Computed values

We ran r²SCAN on amorphous TiN with one added Rh atom (relaxation started from the biggest holes in the network, averaged over sites) (remark: a learned potential made the glass) and found that its Bader charge of Rh (at rest) is -0.51 e, its Bader volume of Rh (at rest) is 17.6 Å³, its magnetic moment of Rh (at rest) is 0.0 μB and its distance from Rh to its nearest atom (at rest) is 2.03 Å.
When a-InGaZnO (In:Ga:Zn = 1:1:2) with one O atom replaced by F (averaged over sites, E$_{F}$ = CBM, ½F$_{2}$ and ½O$_{2}$ references) is calculated with r²SCAN (remark: a learned potential made the glass; not checked against measurements), the formation energy (charge +1) is -0.89 eV.
We ran PBE0-D3(BJ)//ωB97X-D3(BJ) on the gas-phase dissociative electron attachment e⁻ + nBuOH → nBu⁻ + OH (parent molecule: 1-butanol) (remark: not checked against measurements) and found that its thermochemical threshold energy at 0 K is 4.01 eV.
We ran ωB97M-V//ωB97X-D3(BJ) on the gas-phase ion-pair formation e⁻ + AgO → Ag⁺ + O⁻ + e⁻ (remark: not checked against measurements) and found that its thermochemical threshold energy at 0 K is 7.90 eV.
When a Ga atom (bonded to 4 O; 3.99 Å from the defect) at an O vacancy holding one H (charge -1; as H on metal; the missing O was bonded to 1 Ga and 2 Zn; nearest metals Ga at 1.9 Å, Zn at 2.0 Å, Zn at 2.5 Å, Zn at 3.5 Å and Zn at 3.6 Å) in amorphous In-Ga-Zn-O (In:Ga:Zn = 1:1:4) is calculated with LAK on r2SCAN geometries (remark: such values missed their lab check; a learned potential made the glass; metals trap two of the electrons, and in HSE06 such forms are almost never as stable as charge +1; includes a lasting rearrangement of the glass), the quadrupole coupling C_Q of ⁷¹Ga is 10.1 MHz.
When B-doped wurtzite AlN with B on 16.7% of cation sites (zero pressure, one Al$_{40}$B$_{8}$N$_{48}$ SQS) is calculated with PBEsol, the longitudinal sound speed along c at open circuit is 11.00 km/s.
When AlB$_{2}$ in P6/mmm, no. 191 (cell and coordinates from the r²SCAN meta-GGA) is calculated with r2SCAN + Boltzmann transport with a constant mean free path (remark: not checked against measurements), the transverse orbital magnetoresistance Δρ/ρ (averaged over three axes, with field times mean free path at 100 T nm) is 0.20 %, the transverse orbital magnetoresistance Δρ/ρ (averaged over three axes, with field times mean free path at 1000 T nm) is 7.7 %, the longitudinal orbital magnetoresistance Δρ/ρ (averaged over three axes, with field times mean free path at 100 T nm) is 0.050 % and the longitudinal orbital magnetoresistance Δρ/ρ (averaged over three axes, with field times mean free path at 1000 T nm) is 2.5 %.
We ran r²SCAN on a Zn atom (bonded to 4 O; 3.62 Å from the defect) at interstitial H (charge +1; as a hydroxyl; nearest metals In at 2.4 Å, In at 2.7 Å, In at 2.8 Å, In at 2.9 Å and In at 3.3 Å) in amorphous ternary oxide containing indium and zinc in a mole ratio of 2 to 1 (remark: such values missed their lab check; a learned potential made the glass) and found that its quadrupole coupling C_Q of ⁶⁷Zn is 20.9 MHz and its field-gradient asymmetry η is 0.83.
We ran r²SCAN on an O atom (bonded to 3 In and 1 Zn; 2.83 Å from the defect) at an O vacancy (charge +2; the missing O was bonded to 2 In and 2 Zn; nearest metals In at 2.4 Å, Zn at 2.4 Å, In at 2.4 Å, Zn at 2.5 Å and Zn at 3.2 Å) in a-InGaZnO$_{4}$ obtained at a quenching rate of 270 K ps⁻¹ (remark: not checked against measurements; a learned potential made the glass; without the cell's charged background, about 0.2 eV higher per unit of positive charge; with the core hole its sign may differ) and found that its initial-state O 1s binding-energy shift (relative to its element's mean in the defect-free film) is 0.47 eV and its initial-state O 1s binding-energy shift (relative to the same atom without the defect) is 0.04 eV.
When the reaction O-H* + HfCp2Me2 → O-Hf(C5H5)2Me* + CH4 (HfCp2Me2 = bis(cyclopentadienyl)dimethylhafnium) at a full inhibitor layer of acetic acid (bound by AcOH + OH* → C2H3O2* + H2O; 6.7 per nm²), less one molecule per cell, on amorphous HfO2 with 6.7 OH per nm² (1.19 nm² cell, gas at 10 Pa) is calculated with transition-state theory on optB88-vdW//r2SCAN+rVV10 (remark: not checked against measurements; a surface atom is drawn up, over an unknown barrier; one patch of a glass that a learned potential made; with estimated vibrations), the Arrhenius activation energy of desorption of the gaseous product (250 °C) is 0.20 eV and the log10 of the rate constant of desorption of the gaseous product in s⁻¹ (250 °C) is 11.0.
When a free-standing (011) slab of polar orthorhombic (Pca21) ZrO$_{2}$ with 8 cation layers (polarization along c, 1 OH⁻ adsorbed on the positive surface and 1 H⁺ on the negative surface per 38 Å² cell) is calculated with r2SCAN+rVV10 (remark: not checked against measurements; sensitive to the arrangement of H; the k-mesh can miss a band edge), the electron affinity (from the bulk band edge, polarization's positive face) is 2.88 eV and the electron affinity (from the bulk band edge, polarization's negative face) is 1.73 eV.
We ran HSE06 on r2SCAN geometries on an O atom (bonded to 3 In and 1 Zn; 3.38 Å from the defect) at an O vacancy (charge +2; the missing O was bonded to 2 In and 2 Zn; nearest metals In at 2.2 Å, In at 2.3 Å, Zn at 2.4 Å, Zn at 2.8 Å and Zn at 3.0 Å) in amorphous In-Ga-Zn-O (In:Ga:Zn = 3:1:1) (remark: such values missed their lab check; a learned potential made the glass) and found that its quadrupole coupling C_Q of ¹⁷O is -2.17 MHz.